At the optB88-vdW//rev-vdW-DF2 level, SiH3Br adsorbed on Si-terminated ZrSi2(021) (axes c < a < b) (remark: the same calculation in rev-vdW-DF2 missed its lab check) shows a ΔE_ads (negative for stable adsorption) of -0.55 eV and a formation energy (gas-phase references: SiH4, HBr, H2) of -1.31 eV.
At the rev-vdW-DF2 level, SiMe4 adsorbed on bare Ru(0001) (coverage 0.99 per nm², intact) (remark: the same calculation in r2SCAN+rVV10 missed its lab check) shows a binding energy to the surface (negative if bound) of -0.46 eV.
According to r2SCAN+rVV10//rev-vdW-DF2, adsorbed WOI3 on Si-terminated tetragonal WSi2(112) (remark: the same calculation in rev-vdW-DF2 missed its lab check; the surface itself rearranges; some starts fell apart, so it may be short-lived) has a ΔE_ads (negative for stable adsorption) of -4.09 eV and a formation energy relative to W(s), HI(g), H2O(g) and H2(g) of -4.52 eV.
At the RPBE-D3//r2SCAN+rVV10 level, NH3 adsorbate on non-crystalline Ta2O5 with an areal density of 4.7 OH groups per nm² (molecular adsorbate, areal density 0.79 nm⁻²) (remark: not checked against measurements; one small patch, and a learned potential made the glass; the surface is metastable, as it has a lower form) shows a binding energy to the surface (negative if bound) of -0.96 eV.
According to rev-vdW-DF2, Al(CH3CH(CH2)CH3)2Cl(ads) on aluminum/cobalt-terminated CoAl(110) (remark: this method missed its lab check; some starts fell apart, so it may be short-lived) has a ΔE_ads (negative for stable adsorption) of -2.08 eV and a formation energy relative to Al(s), CH4(g), HCl(g) and H2(g) of 1.93 eV.
According to rev-vdW-DF2//r2SCAN+rVV10, Zr(NEtMe)4 adsorbed on fluorinated α-Al2O3(0001), with 15.3 bridging F per nm² (molecular adsorbate, areal density 0.73 nm⁻²) (remark: not checked against measurements) has a binding energy to the surface (negative if bound) of -0.61 eV.
According to rev-vdW-DF2, BuSH adsorbed on bare Rh(111) (molecular adsorbate, areal density 1.01 nm⁻²) (remark: the same calculation in r2SCAN+rVV10 missed its lab check; at best metastable, as a reacted form is lower in r2SCAN+rVV10) has a binding energy to the surface (negative if bound) of -1.69 eV.
According to RPBE-D3//r2SCAN+rVV10, benzaldehyde adsorbed on 4H-SiC(0001), with one OH on each top Si atom (molecular adsorbate, areal density 1.02 nm⁻²) (remark: not checked against measurements; an idealized termination) has a binding energy to the surface (negative if bound) of -0.54 eV.
According to HSE06-D3//r2SCAN+rVV10, butanal adsorbed on dried amorphous SiO2, with strained, exposed Si and 1.4 free OH per nm² (molecular adsorbate, areal density 0.69 nm⁻²) (remark: the same calculation in r2SCAN+rVV10 missed its lab check; one small patch, and a learned potential made the glass; the surface is metastable, as it has a lower form; at best metastable, as a reacted form is lower in r2SCAN+rVV10) has a binding energy to the surface (negative if bound) of -1.23 eV.
At the RPBE//rev-vdW-DF2 level, the Zn(C2H5)F/W(110) adsorption system (remark: the same calculation in rev-vdW-DF2 missed its lab check; an adsorbate has partly split) shows a ΔE_ads (negative for stable adsorption) of -1.36 eV and a formation energy relative to Zn(s), CH4(g), HF(g) and H2(g) of 0.30 eV.
At the optB88-vdW//rev-vdW-DF2 level, the AlF adsorbate on the Al/Rh-terminated RhAl(110) facet (remark: the same calculation in rev-vdW-DF2 missed its lab check) shows a ΔE_ads (negative for stable adsorption) of -2.82 eV and a reaction energy of formation from solid aluminum, gaseous HF and gaseous H2 of -2.97 eV.
According to RPA@PBEsol//r2SCAN+rVV10, SiCl4 adsorbate on NH2/NH-terminated β-Si3N4(0001) (6.0 NH2 nm⁻², 6.0 NH nm⁻²) (molecular adsorbate, areal density 0.67 nm⁻²) (remark: not checked against measurements) has a binding energy to the surface (negative if bound) of -0.14 eV.